Calculated properties

At the r2SCAN+rVV10 level, an isolated slab with 3 metal-atom layers built from bulk ferroelectric Pca21 ZrO$_2$ in the (001) orientation (polar axis along c, 1×2 supercell, 1 O²⁻ transferred from the negative to the positive surface per 53 Å²) (remark: not checked against measurements; the bare film is only metastable; it may have no barrier to the lower form; only metastable) shows a (E − E$_{bare}$)/N for N charge pairs placed on the film's surfaces of -1.973 eV and an IP − IP_bare (each from the bulk valence band edge and averaged over both faces) of 0.56 eV.
At the r2SCAN on HSE06 geometries level, a defect pair of germanium replacing aluminum and lithium replacing aluminum (Ge$_{Al}$–Li$_{Al}$) in wurtzite AlN (space group P6$_3$mc, hexagonal) (charge 0, spin 1/2, about Cs symmetry, nucleus: Li with 4 N at 1.94 to 2.33 Å, part of the defect, 2.33 Å from the atom with the most spin) shows a ⁷Li Fermi contact coupling A$_{iso}$ of -7.83 MHz, an anisotropic ⁷Li hyperfine constant b (A∥ = a + 2b) of 2.54 MHz, a quadrupole coupling constant χ(⁷Li) of -0.39 MHz and a Voronoi spin population of the atom of 0.021 electrons.
According to r2SCAN with a full core hole, an O atom (neighbours Ga at 1.96 Å (which has 4 O), Zn at 2.01 Å (4 O), Zn at 2.09 Å (4 O), In at 2.14 Å (5 O)) in amorphous In-Ga-Zn oxide (In:Ga:Zn = 2:2:1) (defect-free, quenched sample 5, 1 eV broadening, energy scale calibrated to ZnO's measured peak) (remark: not checked against measurements; a learned potential made the glass) has an O K-edge absorption cross section at the 1st of 3 peaks of 1.51 Mb, an O K-edge XAS peak cross-section (peak 2 of 3) of 0.87 Mb and an O K-edge XAS peak height (absolute cross section, 3rd of 3 peaks) of 0.36 Mb.
According to r2SCAN+rVV10 on r2SCAN geometries, an added In atom in a-WO$_3$ (charge state +3, E$_F$ at midgap, averaged over the lowest-energy site of each cell) (remark: not checked against measurements; a learned potential made the glass; the glass settled further in some cells) has a formation energy in the In-rich limit (bulk In reference) of -5.10 eV and a formation energy with μ_In set to the energy of an isolated In atom of -7.74 eV.
According to r2SCAN+rVV10, Ta(NtBu)(NEt2)3 adsorbed on chlorinated monoclinic HfO2(-111), with 2.3 terminal Cl and 6.9 bridging Cl per nm² (molecular adsorbate, areal density 0.57 nm⁻²) has a substrate deformation energy E$_{def}$,sub of 0.01 eV, a deformation energy of the adsorbate of 0.02 eV, an interaction energy of the deformed adsorbate and surface of -0.99 eV and a nonlocal dispersion contribution to the adsorption energy of -0.82 eV.
According to PBEsol on r2SCAN geometries, Ti migration by the interstitial mechanism in V2N (space group P-31m) (remark: not checked against measurements; a lower path may be missing) has a migration barrier in all three dimensions of 1.51 eV, a dissolution energy of Ti at the rate-limiting saddle point (reference: bulk titanium) of 6.20 eV and an interstitial migration energy E$_m$ along a path that never takes a substitutional site of 1.06 eV.
At the HSE06 on r2SCAN geometries level, an O atom (bonded to 2 Ga and 1 Zn; 3.53 Å from the defect) at interstitial H (charge -1; as H on metal; nearest metals Ga at 1.7 Å, Zn at 1.8 Å, Ga at 2.7 Å, Ga at 3.1 Å and In at 3.2 Å) in amorphous In-Ga-Zn-O (In:Ga:Zn = 2:3:1) (remark: such values missed their lab check; a learned potential made the glass; usually not the lowest form at this charge) shows a nuclear quadrupole coupling constant C_Q of ¹⁷O of 5.03 MHz.
According to BEEF-vdW on rev-vdW-DF2 geometries, an ordered monolayer of the sulfonic acid C4H10O3S (R-SO3H → RSO3* + ½ H2, R = butyl) on clean Cu(100) (3.94 molecules/nm², 1 per cell) (remark: not checked against measurements) has a per-molecule reaction energy ΔE$_r$ (from the uncoated surface and gaseous reactant, ΔE$_r$ < 0 favorable) of -1.28 eV and a substrate work function before coating of 4.73 eV.